{"formula": "intermetallic Ru2Al3", "sg": "I4/mmm, #139", "case": "nitrogen hopping between interstitial positions, rate-limiting transition state for 3D diffusion, N with 2 Ru and 2 Al neighbors", "xc": "r²SCAN", "vibrational energy ħω of N in the fixed host (lower of two modes across the path) [meV]": 58, "vibrational energy ħω of N in the fixed host (higher of two modes across the path) [meV]": 99}
{"formula": "O_i in a-In2O3", "case": "site where the 0 charge state forms a peroxide anion, one O coordinated to three In at 2.23, 2.31 and 2.49 Å, the other to two In at 2.16 and 2.43 Å", "xc": "r²SCAN", "remark": "a learned potential made the glass; not checked against measurements, and a related check on crystals missed; a single hole may be bound too weakly; one site in one model", "effective correlation energy U [eV]": -0.28}
{"formula": "bare Ru(0001)", "case": "reaction HfCpCl3 → Hf(C5H5)Cl2* + Cl* (HfCpCl3 = trichloro(cyclopentadienyl)hafnium) at a full inhibitor layer of acetylacetone (enol) (bound by Hacac → C5H7O2* + ½ H2; 2.5 per nm²), less one molecule per cell,, 1.57 nm² cell", "xc": "r2SCAN+rVV10", "remark": "not checked against measurements; an unconfirmed saddle; the inhibitors move aside, over an unknown barrier", "transition-state energy (relative to the separated reactants) [eV]": -1.03, "activation barrier (from the adsorbed state) [eV]": 0.35, "shift of the transition-state energy by the inhibitor (inhibited less uninhibited surface, each at its best site) [eV]": 1.85}
{"formula": "antipolar orthorhombic (Pbca) ZrO2 with Sr on 9.38% of the cation sites and compensating vacancies on 4.69% of the O sites", "case": "stress-free, one quasi-random Zr29Sr3O61 cell", "xc": "r²SCAN", "remark": "not checked against measurements", "shortest edge of the pseudocubic cell [Å]": 5.083, "middle edge of the pseudocubic cell [Å]": 5.188, "longest edge of the pseudocubic cell [Å]": 5.305}
{"formula": "Si", "case": "point defect Al_{i}, charge +2, spin 1/2, about Td symmetry, nucleus: Si with 4 Si at 2.36 to 2.43 Å and 1 Al at 2.48 Å, 2.48 Å from the atom with the most spin, mean of 4 alike", "xc": "DD-PBE0 on HSE06 geometries", "remark": "the isotropic part lacks core polarization", "isotropic ²⁹Si hyperfine coupling a [MHz]": -56.6, "axial ²⁹Si hyperfine coupling b (A∥ = a + 2b) [MHz]": 0.39}
{"formula": "NH2/NH-terminated amorphous Si3N4 (4.3 NH2/nm², 4.3 NH/nm²)", "case": "reaction [C11H19O2]* + RuO4 → [C11H19O2]O2RuO2* at a full inhibitor layer of 2,2,6,6-tetramethyl-3,5-heptanedione (enol) (bound by Hthd + NH2* → C11H19O2* + NH3; 1.7 per nm²), 1.16 nm² periodic slab model", "xc": "rev-vdW-DF2//r2SCAN+rVV10", "remark": "not checked against measurements; its edge-sharing tetrahedra may be unusually reactive; one patch of a glass that a learned potential made; the slab has a lower form", "transition-state energy (relative to the separated reactants) [eV]": 0.66, "reaction energy (from the separated reactants to the adsorbed products) [eV]": -0.35}
{"formula": "CH3C(C)(CH3)NH2 adsorbed on Rh(111)", "xc": "optB88-vdW//rev-vdW-DF2", "remark": "the same calculation in rev-vdW-DF2 missed its lab check", "formation energy (against CH4(g), NH3(g) and H2(g)) [eV]": 2.19}
{"formula": "underdense amorphous InGaZnO4 of density 5.53 g/cm³", "case": "O atom (bonded to 3 Ga; 2.71 Å from the defect) at an O vacancy holding one H (charge -1; as H on metal; the missing O was bonded to 1 In, 1 Ga and 1 Zn; nearest metals Ga at 1.8 Å, Zn at 1.9 Å, In at 2.6 Å, Ga at 2.8 Å and Ga at 3.4 Å)", "xc": "r²SCAN", "remark": "not checked against measurements; a learned potential made the glass; metals trap two of the electrons, and in HSE06 such forms are almost never as stable as charge +1; without the cell's charged background, about 0.2 eV higher per unit of positive charge; with the core hole its sign may differ", "initial-state O 1s binding-energy shift (relative to its element's mean in the defect-free film) [eV]": 1.20, "initial-state O 1s binding-energy shift (relative to the same atom without the defect) [eV]": 0.34}
{"formula": "the reaction CH3I* → CH3* + I* on Ir(111)", "xc": "r2SCAN+rVV10//rev-vdW-DF2", "remark": "not checked against measurements", "reaction energy (each species adsorbed separately) [eV]": -1.54}
{"formula": "monoclinic ZrO2", "case": "point defect C_{i}, charge +2, C1 symmetry, local vibrational mode: the 2nd highest of 3, an asymmetric O-C-O stretch", "xc": "PBEsol at r2SCAN's lattice", "remark": "its lab check passed, but had no case like this", "harmonic wavenumber [cm-1]": 1171}
{"formula": "the reaction CH2N* → HCN* + H* on Mo(110)", "xc": "harmonic transition-state theory on RPBE//rev-vdW-DF2", "log10 of the forward rate constant in s⁻¹ (200 °C)": 9.3, "log10 of the forward rate constant in s⁻¹ (300 °C)": 9.9, "log10 of the forward rate constant in s⁻¹ (400 °C)": 10.4, "log10 of the backward rate constant in s⁻¹ (300 °C, per site at unit coverages)": 3.7}
{"formula": "ytterbium-doped wurtzite GaN (25% of cation sites)", "case": "stress-free, one Ga36Yb12N48 SQS, most favourable unconstrained ferroelectric reversal path identified in a cell of 48 f.u.", "xc": "HSE06 on r2SCAN+rVV10 geometries", "remark": "4f levels left out", "theoretical band gap (at the transition state) [eV]": 2.88}